DFT results

GGA-PBEsol run on PtCo5MoTa (P1) finished: formation energy per atom = -0.24 eV per atom
GGA-PBEsol run on IrNiSi (P4/nmm), (100) surface, 12.2 Å film finished: E_vac − E_F = 5.21 eV
HSE06 run on AuInAs2 (C2/m), (010) surface plane, 3.7 Å thick layer finished: theoretical bandgap = 0.59 eV
r²SCAN run on SnPtTi6 (Pm-3), neutral Sn-site vacancy, supercell of 32 atoms finished: D(E) averaged from about 0.4 eV below to about 0.4 eV above E_F = 1.139 states/eV per atom
GGA-PBEsol run on Os2GdSi2 (I4/mmm), (100) surface plane, 8.3 Å thick layer finished: mean NN distance = 2.508 Å, film thickness (nucleus to nucleus) = 6.327 Å, closest atom–atom distance = 2.344 Å
r²SCAN run on AlAuHf (F-43m), neutral Hf self-interstitial, supercell of 48 atoms (remark: doubtful: the moment doesn't fit the electron count, so bands are partly filled on this k-mesh) finished: cell spin magnetic moment = 2.75 Bohr magnetons, largest local spin magnetic moment μ_spin = 0.981 Bohr magnetons
vdW-DF run on Al2BPAs2 (P3m1), (11-20) surface plane, 3.7 Å thick layer (remark: doubtful: it includes the strain energy of another functional's geometry) finished: surface formation energy = 0.40 J m⁻²
HSE06 run on BaCu2Sb2Se6 (P-1), neutral Cu vacancy, 33-atom cell, from the pure elements (remark: doubtful: it includes the strain energy of another functional's geometry) finished: ΔE_f = 1.11 eV
HSE06+D3 run on SnPdS4 (P2/m) finished: lattice constant a = 5.670 Å, length of lattice vector b = 3.586 Å, lattice constant c = 6.151 Å, crystallographic density D_x = 4.692 g cm⁻³, mean NN distance = 2.409 Å, lattice angle β of the conventional cell = 91.05 deg
GGA-PBEsol run on AlIn3As4 (P3m1), (11-20) surface plane, 4.2 Å thick layer finished: theoretical bandgap = 1.82 eV
WC run on Cu2Au (P63/mmc), Ag on the Au site, x_Ag = 25% finished: D(E) averaged from about 0.4 eV below to about 0.4 eV above E_F = 0.320 states/eV per atom
GGA-PBEsol run on ZnN6 (C2), Cl substituting for Zn, 25% Cl (remark: doubtful: the cell isn't fully relaxed) finished: cell spin magnetic moment = 1 Bohr magnetons, largest local spin magnetic moment μ_spin = 0.103 Bohr magnetons